Calculations on molecularly adsorbed cyclohexa-1,3-diene on molybdenum (321) (chd: 1,3-cyclohexadiene) with detailed balance with unit sticking on rev-vdW-DF2 (remark: this method missed its lab check on binding energies) yield a common logarithm of the desorption rate coefficient k_des in s⁻¹ at 200 °C of -13.8, a common logarithm of the desorption rate coefficient k_des in s⁻¹ at 300 °C of -8.3 and a common logarithm of the desorption rate coefficient k_des in s⁻¹ at 400 °C of -4.5. Calculations on Ru(acac)3 adsorbed on Ru(10-11) (acac: acetylacetonate) with detailed balance with unit sticking on r2SCAN+rVV10//rev-vdW-DF2 (remark: the same calculation in rev-vdW-DF2 missed its lab check on binding energies; close to its periodic image, so may depend on the cell's size) yield a common logarithm of the desorption rate coefficient k_des in s⁻¹ at 200 °C of -45.9, a common logarithm of the desorption rate coefficient k_des in s⁻¹ at 300 °C of -33.6 and a common logarithm of the desorption rate coefficient k_des in s⁻¹ at 400 °C of -25.0. Calculations on Al(CH3)2Br on the mixed aluminum/scandium-terminated Al3Sc (111) surface with detailed balance with unit sticking on r2SCAN+rVV10//rev-vdW-DF2 (remark: the same calculation in rev-vdW-DF2 missed its lab check on binding energies; some starts fell apart, so it may be short-lived) yield a common logarithm of the desorption rate coefficient k_des in s⁻¹ at 200 °C of 1.8, a common logarithm of the desorption rate coefficient k_des in s⁻¹ at 300 °C of 4.5 and a common logarithm of the desorption rate coefficient k_des in s⁻¹ at 400 °C of 6.4. With detailed balance with unit sticking on rev-vdW-DF2, we obtain for SiBr2I2 adsorbate on the silicon-terminated (112) face of tetragonal-phase MoSi2 (remark: this method missed its lab check on binding energies; an adsorbate has partly split) a common logarithm of the desorption rate coefficient k_des in s⁻¹ at 200 °C of -2.5, a common logarithm of the desorption rate coefficient k_des in s⁻¹ at 300 °C of 0.8 and a common logarithm of the desorption rate coefficient k_des in s⁻¹ at 400 °C of 3.0. With detailed balance with unit sticking on optB88-vdW//rev-vdW-DF2, we obtain for SiBr3N(CH3)2 on Si-terminated C54-TiSi2(111) (remark: the same calculation in rev-vdW-DF2 missed its lab check on binding energies) a common logarithm of the desorption rate coefficient k_des in s⁻¹ at 200 °C of 9.8, a common logarithm of the desorption rate coefficient k_des in s⁻¹ at 300 °C of 11.2 and a common logarithm of the desorption rate coefficient k_des in s⁻¹ at 400 °C of 12.2. With detailed balance with unit sticking on rev-vdW-DF2, we obtain for CH3NCH2 on the (111) surface of rhodium (remark: this method missed its lab check on binding energies) a common logarithm of the desorption rate coefficient k_des in s⁻¹ at 200 °C of -0.2, a common logarithm of the desorption rate coefficient k_des in s⁻¹ at 300 °C of 2.9 and a common logarithm of the desorption rate coefficient k_des in s⁻¹ at 400 °C of 5.1. With detailed balance with unit sticking on r2SCAN+rVV10//rev-vdW-DF2, we obtain for CH3OH on the (211) surface of iridium (remark: the same calculation in rev-vdW-DF2 missed its lab check on binding energies) a common logarithm of the desorption rate coefficient k_des in s⁻¹ at 200 °C of 5.0, a common logarithm of the desorption rate coefficient k_des in s⁻¹ at 300 °C of 6.8 and a common logarithm of the desorption rate coefficient k_des in s⁻¹ at 400 °C of 8.1. With detailed balance with unit sticking on optB88-vdW//rev-vdW-DF2, we obtain for Al(C2H5)2(EtCp) adsorbed on Al/Ni-terminated NiAl(110) (remark: the same calculation in rev-vdW-DF2 missed its lab check on binding energies; a bond is so stretched that an adsorbate may be little more than its pieces; some starts fell apart, so it may be short-lived) a common logarithm of the desorption rate coefficient k_des in s⁻¹ at 200 °C of 5.2, a common logarithm of the desorption rate coefficient k_des in s⁻¹ at 300 °C of 7.6 and a common logarithm of the desorption rate coefficient k_des in s⁻¹ at 400 °C of 9.3. Calculations on CH4 on the (110) surface of tungsten with detailed balance with unit sticking on r2SCAN+rVV10//rev-vdW-DF2 (remark: the same calculation in rev-vdW-DF2 missed its lab check on binding energies) yield a common logarithm of the desorption rate coefficient k_des in s⁻¹ at 200 °C of 11.0, a common logarithm of the desorption rate coefficient k_des in s⁻¹ at 300 °C of 11.0 and a common logarithm of the desorption rate coefficient k_des in s⁻¹ at 400 °C of 11.1.